DFT results

Compound & Symmetry & System & Method & Remark & Result \\
\hline
a-In-Zn-O (cation ratio In:Zn = 1:2) & - & O atom (of a hydroxyl; neighbours Zn at 1.95 Å (which has 4 O), Zn at 1.99 Å (4 O), Zn at 2.04 Å (4 O); H at 1.030 Å; 1.03 Å from the defect) at interstitial H (charge +1; as a hydroxyl; nearest metals Zn at 2.4 Å, Zn at 2.6 Å, Zn at 2.6 Å, Zn at 2.6 Å and Zn at 2.7 Å) & r²SCAN with half a core hole & such values missed their lab check; a learned potential made the glass; the structure isn't a minimum in HSE06 & oxygen K-edge absorption threshold shift ΔE relative to the same atom in the absence of the defect 1.50 eV; O K-edge XAS spectral centroid relative to that of the same atom in the absence of the defect 1.52 eV \\
conversion of surface-bound HCOOH to surface-bound HCOO and one H adatom on Ru(101̄5) with acac preadsorbed at an areal density of 1.8 nm⁻² & - & 1.69 nm² cell, acac: acetylacetonate & harmonic transition-state theory on RPBE//rev-vdW-DF2 & the barrier may be far too high, as the path may not begin at the reactant's lowest pose; any barrier to entering the layer is left out & log10 of the unblocked reaction probability per gas-surface encounter at 300 °C (no blocking by the layer) -2.0 \\
F-terminated amorphous HfO₂ (6.7 F nm⁻²) & - & surface Hf atom (bonded to 3 O and 3 F, and to O of the adsorbate; 2.7 Å below the adsorbate-free surface's top heavy atom) beside intact adsorbed MoO2Cl2, adsorption density 0.84 nm⁻² & HSE06 ΔSCF on r²SCAN+rVV10 geometries & its lab check passed, but had no case like this; one small patch, and a learned potential made the glass; the surface is metastable, as it has a lower form; at best metastable, as a reacted form is lower; less sure for a transition metal in a compound & Hf 4f7/2 core-level shift with respect to the substrate line 0.76 eV \\
the reactant complex of the gas-phase protolysis WO2(CH3O)Cl + CH3OH → WO2(CH3O)2 + HCl & - & singlet & PW6B95-D3(BJ)//ωB97X-D3(BJ) & not checked against measurements & relative enthalpy at 298 K (vs. separated reactants) -49.6 kJ/mol \\
OH-terminated α-cristobalite SiO₂(101) with 4.9 single Si-OH groups per nm² & - & band of the Si-O stretch of O bonded to Si and Zn (mixed with the Zn-O stretch of O bonded to Si and Zn; one mode per cell) at the reacting site before the step Zn-O-H* + Hf(NMe2)4 → Zn-O-Hf(NMe2)3* + HNMe2 (earlier: ZnMe2 binds at O-H and loses Me as CH4, then H2O replaces the grafted group's Me with OH, releasing CH4), lateral cell size 1.6 nm² & rev-vdW-DF2 & - & average bond length for the stretching mode 1.600 Å \\
a Si vacancy near the interface of Si3N4 on Si(111) & - & 1.7 Å into the Si from interface 1, at a site bonded to 4 Si & HSE06 hybrid DFT & one site in one model; one charge is only metastable; the defect moves or rebonds away from this site; this method missed its lab check; includes rebonding & defect level for the vertical transition from charge +1 to 0, measured from the silicon valence band edge 1.21 eV; Franck-Condon relaxation energy in charge state 0 after the vertical transition from +1 1.82 eV; configuration-coordinate difference ΔQ between the +1 and 0 charge states 4.5 amu^½ Å \\
CNTi₂ & I4₁/amd, #141 & vacancy-assisted Nb migration, alloy with ordered site occupancy, diffusing atom at a Ti lattice site, forming a pair with a missing Ti atom & RPBE on r²SCAN geometries & not checked against measurements; activation energies built on it missed their lab check & migration energy along [100] 4.49 eV; upper bound on the 3D migration barrier 5.06 eV; peak energy of the highest impurity–vacancy exchange step, measured from the most strongly bound impurity–vacancy pair 4.49 eV \\
complex formation step C₆H₅N₃ + [Fe(C₆H₅N₃)(H₂O)₅]³⁺ ⇌ [Fe(C₆H₅N₃)₂(H₂O)₄]³⁺ + H₂O in aqueous medium & - & ligand, in any protonation state: benzotriazole & PBE0-D3(BJ)/SMD//B3LYP-D4 with 12 explicit outer waters & the same calculation in ωB97M-V/SMD missed its lab check; the method's mean absolute error on like measurements is 3.3 log units & lg K for complex formation at 25 °C 1.3 \\